Computed values

## monoclinic RuVS4 (P21/c, #14), at 5 GPa
DFT (PBEsol) results
net magnetic moment μ: 0.49 Bohr magnetons per atom

## hexagonal ReTiS2Se2 (P-6m2, #187)
DFT-LDA results
net magnetic moment μ: 0.03 Bohr magnetons per atom

## orthorhombic MnNaCl4 (Cmmm, #65)
PW91 results
net magnetic moment μ: 0.67 Bohr magnetons per atom

## monoclinic FeAu2ScO4 (C2/m, #12)
DFT (r2SCAN) results
net magnetic moment μ: 0.00 Bohr magnetons per atom

## Tl3CeF6 (Fm-3m), at 1.5 GPa
hybrid DFT (HSE06) results
net magnetic moment μ: 0.10 Bohr magnetons per atom

## rhombohedral Al3Co4Si (R3, #146), +1.6% biaxial strain in the (0001) plane, other dimensions held
DFT (PBEsol) results
net magnetic moment μ: 0.08 Bohr magnetons per atom

## tetragonal BiFeAsS (P4/nmm, #129)
DFT (PBEsol) results
net magnetic moment μ: 0.51 Bohr magnetons per atom

## hexagonal Sn4Mn6ZrGe2 (P6/mmm, #191)
DFT (PBE) results
net magnetic moment μ: 0.00 Bohr magnetons per atom

## PtNi3 (Cmmm), +4.5% shear strain between [010] and [100]
SCAN results
net magnetic moment μ: 0.71 Bohr magnetons per atom
observed: unstrained Ni0.75Pt0.25 (alloy): saturation moment per atom = 0.44 μB

## LiLaVO4 (P4/nmm), spins ferromagnetic
hybrid DFT (HSE06) results
net magnetic moment μ: 0.14 Bohr magnetons per atom

## rhombohedral CoIr (R-3m, #166), -2.4% biaxial strain in the (11-20) plane
SCAN results
net magnetic moment μ: 0.00 Bohr magnetons per atom

## Pb2FeTaO6 (Pmm2)
optB86b-vdW+U results
remark: not the ground state
net magnetic moment μ: 0.50 Bohr magnetons per atom

## hexagonal Cr3MnLi2O8 (P63mc, #186)
DFT (PBE) results
net magnetic moment μ: 0.79 Bohr magnetons per atom

## FeNiB (Ima2), at 16 GPa
DFT-LDA results
net magnetic moment μ: 0.53 Bohr magnetons per atom

## orthorhombic Ni2PtFe (Pmma, #51)
DFT (PBEsol) results
net magnetic moment μ: 1.20 Bohr magnetons per atom

## ZrCoNiSi2 (I-4m2)
DFT (PBEsol) results
remark: doubtful
net magnetic moment μ: 0.11 Bohr magnetons per atom

## orthorhombic WVO5 (Pmn21, #31), +2.4% biaxial strain in the (001) plane
WC results
net magnetic moment μ: 0.14 Bohr magnetons per atom

## rhombohedral Ni12PtFe2Mn (R-3m, #166)
DFT (PBEsol) results
net magnetic moment μ: 1.00 Bohr magnetons per atom

## orthorhombic MnTlKO2 (Ama2, #40)
DFT (r2SCAN) results
net magnetic moment μ: 0.00 Bohr magnetons per atom

## tetragonal Al2CoMn (P4/mmm, #123)
DFT (PBEsol) results
net magnetic moment μ: 0.38 Bohr magnetons per atom

## triclinic V3Fe4NaO12 (P-1, #2)
PBE+U results
net magnetic moment μ: 0.00 Bohr magnetons per atom

## tetragonal VTiO4 (I-4m2, #119), -3% biaxial strain in the (110) plane
LAK results
net magnetic moment μ: 0.17 Bohr magnetons per atom

## tetragonal Ru2SrPbO6 (P4mm, #99), on the lattice of PbSrSn2O6
DFT (PBE) results
net magnetic moment μ: 0.42 Bohr magnetons per atom

## tetragonal Fe2KSb2 (I4/mmm, #139), on the lattice of KFe2As2
SCAN results
net magnetic moment μ: 0.64 Bohr magnetons per atom